Compound  Functional  Remark  Result
TiAlN2(001) [rock salt (100)] covered by NbIr(101)  r2SCAN+rVV10  -  work of separation 3.62 J/m²; shortest distance across 2.33 Å; contact potential 2.71 eV
Cmcm YSi(010) on P63/mmc LaSeF(10-12)  r2SCAN+rVV10  this method failed a lab check: work of separation  work of separation 1.44 J/m²
SiGe(110) covered by NbB(010)  r2SCAN+rVV10  this method failed a lab check: work of separation  work of separation 4.00 J/m²
Nb(110)–SrF2(110) interface  r2SCAN+rVV10  this method failed a lab check: a work of adhesion's change between two substrates  work of separation 0.72 J/m²; work of adhesion (at most twice the metal's surface energy) 0.72 J/m²; contact angle 135 degrees
Na(110)–diamond-type C(111) interface  r2SCAN+rVV10  this method failed its lab check  work of separation 0.85 J/m²; work of adhesion (at most twice the metal's surface energy) 0.53 J/m²; contact angle 0 degrees
InS(010) covered by CaTi2O4(001)  r2SCAN+rVV10  this method failed a lab check: work of separation  work of separation 1.85 J/m²
Im-3m Mo(110) on F-43m BAs(110)  r2SCAN+rVV10  this method failed a lab check: work of separation  work of separation 3.06 J/m²
InAs(110) covered by ZnTe(110), fit 2  r2SCAN+rVV10  -  work of separation 0.45 J/m²; shortest distance across 2.44 Å; interface dipole 0.05 eV
BiBr3 in bilayer form  r2SCAN+rVV10  -  work of separation 0.165 J/m²; shear stiffness 8.8 GPa/nm; gap between the layers' outermost nuclei 3.077 Å
K2PtS2(001) covered by MnBi(10-10)  r2SCAN+rVV10  this method failed a lab check: work of separation  work of separation 0.40 J/m²
bilayer LuCl(OH)2 (group 62)  r2SCAN+rVV10  -  work of separation 0.787 J/m²; shear stiffness 50.2 GPa/nm; gap between the layers' outermost nuclei 0.919 Å
t-HfO2(100) covered by AlF3(01-12)  r2SCAN+rVV10  -  work of separation 0.59 J/m²; shortest distance across 2.18 Å; interface dipole -0.64 eV